Calculated properties

* Sc2SnN(11-20) slab (P63/mmc), 4.9 Å film: DFT (PBEsol) work function 2.95 eV
* Zr3Zn3N (Fd-3m), aluminum incorporated on the zinc sublattice (AlZn) (12-fold site), 1 in 12: DFT (PBEsol) substitution energy -0.39 eV
* LaCrCl2F4 (I4/mmm): r2SCAN meta-GGA volume 22.9 Å³ per atom
* Ta3Nb2C5 (Immm), (010) surface, 4.4 Å film: DFT (PBEsol) density of states within about 0.2 eV of the Fermi level 0.355 states/eV per atom
* PbFAt, antimony incorporated on the lead sublattice (SbPb) in a sheet, 1 in 8: HSE06 hybrid DFT (remark: doubtful) ionization potential 5.45 eV
* Mg2NiCu(110) slab (Fm-3m), 8.7 Å film: r²SCAN+rVV10 work function 3.97 eV
* Zr2TiPd2Ni2As4 (P1): r2SCAN meta-GGA lattice constant a 3.835 Å, lattice constant b 6.457 Å, lattice constant c 7.373 Å
* ordered Hf0.25Zr0.5Ti0.25N(11-20) slab (P-6m2), 7.7 Å film: DFT (PBEsol) density of states within about 0.2 eV of the Fermi level 0.558 states/eV per atom
* Y2Ag2Mg2Ga (Cm): PET-MAD-S 1.6 (machine-learned potential) shear modulus (Hill average) 25.97 GPa, Young's modulus (Hill average) 68.17 GPa, highest zone-centre vibration of the computed cell 290.9 cm⁻¹, energy of mixing from Y2Ag2Ga3 and Y2Ag2Mg3 in the C2/m structure 2.864 meV/atom, Poisson's ratio (Hill average) 0.313, longitudinal speed of sound in a polycrystal 4.151 km/s
* Pt2Cu(001) slab (Pnma), 8.1 Å film: MEAM (force field) surface energy 1.72 J/m²
* Ni5AgIn9 (P31m), cadmium incorporated on the indium sublattice (CdIn) (next to 1 Ag, 6 In and 4 Ni), 11.1% Cd: r2SCAN meta-GGA density of states within about 0.4 eV of the Fermi level 0.325 states/eV per atom
* Ag2HgGeSe2Te2(110) slab (Fmm2), 6.1 Å film: GAM (remark: doubtful: it includes the strain energy of another functional's geometry) surface energy 0.27 J/m²
* TiNb3C2As2 (P3m1): optB88-vdW (remark: doubtful: it includes the strain energy of another functional's geometry) formation energy -0.78 eV per atom
* Sc2InN3 (I4/mmm): MS2 hole mass (harmonic mean over directions) 0.471 m_e
* A15 V3Ir, lead incorporated on the vanadium sublattice (Pb_V), 1 in 24: r2SCAN meta-GGA substitution energy 2.86 eV
* TiAl3 (I4/mmm), mercury incorporated on the aluminum sublattice (HgAl) (site 1 of 5), 8.33% Hg: r²SCAN+SOC density of states within about 0.4 eV of the Fermi level 0.409 states/eV per atom
* YbPdPb(10-10) slab (P-62m), 20.3 Å film: r2SCAN meta-GGA calculated band gap 0.00 eV
* GaAl5N6 (Amm2), neutral aluminum monovacancy (VAl) (site 3 of 5), 48-atom cell: MS-PBEl (remark: doubtful: the moment doesn't fit the electron count, so bands are partly filled on this k-mesh) calculated widest gap near the Fermi level 2.782 eV, calculated gap between filled and empty levels 0.000 eV
* cubic Cu3N: SG4 calculated gap between filled and empty levels 0.000 eV
* PuOs2Si2(100) slab (I4/mmm), 6.1 Å film: DFT (PBEsol) surface energy 2.53 J/m²
* Ca3Mg2Zn2, (100) film, about 11 Å thick (on the ordered crystal's own axes): vdW-DF3-opt2 density of states within about 0.2 eV of the Fermi level 0.877 states/eV per atom
* Ac4CoCl5 (C2/m), neutral Ac interstitial, 30-atom cell, from the pure elements: r2SCAN meta-GGA (remark: doubtful) formation energy 1.42 eV
* Ti3TaAl2N2 (P3m1), oxygen incorporated on the nitrogen sublattice (ON) (next to 3 Ta and 3 Ti), 1 in 8: MACE-MPA-0 (machine-learned potential) substitution energy -1.01 eV
* Mg2Ag2In (P4/mbm), gallium incorporated on the indium sublattice (GaIn), 1 in 6: r2SCAN meta-GGA lattice constant a 7.531 Å, lattice constant c 3.454 Å, mean distance from the doped site to its 14 nearest neighbours 3.196 Å, change in volume per atom -0.905 %
* SnGe2SiTe5S3 (P1): DFT (PBEsol) mean distance from S to its 2 nearest neighbours 2.268 Å
* Ag2La4HgSn (Pmmm), arsenic incorporated on the tin sublattice (AsSn), 1 in 4: DFT (PBEsol) density of states within about 0.4 eV of the Fermi level 0.945 states/eV per atom
* BeZn3Se4(11-20) slab (R3m), 9.7 Å film: r2SCAN meta-GGA ionization potential 6.01 eV
* TaNb2Si6 (C222), (001) surface, 6.6 Å film: MS-B86bl (remark: doubtful: it includes the strain energy of another functional's geometry) surface energy 2.36 J/m²
* Sc5RuPd4 (P4/mmm): HSE03 calculated band gap 0.00 eV
* Pb4SnS4Te(11-20) slab (R3m), 6.3 Å film: HSE03 (remark: doubtful: the cells may differ in a second way, such as a distortion that only some of them made, so their differences needn't come from the stated change) calculated smallest direct gap 1.038 eV
* CaGa4O7 (C2/c), indium incorporated on the gallium sublattice (InGa) (site 2 of 2), 1 in 8: r2SCAN meta-GGA substitution energy 1.42 eV
* RuNi3InSi7 (Cmc21), far pair: PET-MAD-S 1.6 (machine-learned potential) interaction energy of the pair (negative for attraction) -0.171 eV